Task: estimate the DFT-r2SCAN result for the (112) surface of YPtSn in Pnma.
Answer: surface formation energy 1.26 J/m²

Task: estimate the DFT-r2SCAN result for monoclinic Ni<sub>2</sub>CoV<sub>3</sub>Si<sub>3</sub>(101) in P2<sub>1</sub>/c.
Answer: surface formation energy 2.51 J/m²

Task: estimate the DFT-r2SCAN result for pyroxene-type GaBiO<sub>3</sub>(010) (another cut) (remark: may be polar).
Answer: surface formation energy 1.99 J/m²

Q: What does DFT-r2SCAN give for the (02-21) surface plane of rhombohedral bismuth indate (BiInO<sub>3</sub>) in R3c?
A: The surface formation energy is 0.95 J/m².

Task: estimate the DFT-r2SCAN result for tetragonal Al<sub>2</sub>Co<sub>4</sub>FeZr(110) in I4<sub>1</sub>/amd.
Answer: surface formation energy 2.31 J/m²

Task: estimate the DFT-r2SCAN result for trigonal Ti<sub>2</sub>MgCN<sub>2</sub>(01-12) in P-3m1.
Answer: surface formation energy 1.38 J/m²

Q: What does DFT-r2SCAN give for orthorhombic bismuth metasilicate(010) in Cmc2<sub>1</sub>?
A: The surface formation energy is 0.69 J/m².

Q: What does DFT-PBEsol give for monoclinic AuBiCeSrO<sub>6</sub>(11-1) in Pm?
A: The surface formation energy is 0.84 J/m².

Q: What does DFT-r2SCAN give for orthorhombic AlCoMn(131) in Cmcm?
A: The surface formation energy is 2.02 J/m².

Q: What does DFT-r2SCAN give for cubic SnCuSc(100) in F-43m?
A: The surface formation energy is 1.46 J/m².

Q: What does DFT-r2SCAN give for zircon-type scandium orthovanadate(310)?
A: The surface formation energy is 0.77 J/m².

Q: What does DFT-r2SCAN give for alpha-triberyllium dinitride(111)?
A: The surface formation energy is 1.37 J/m².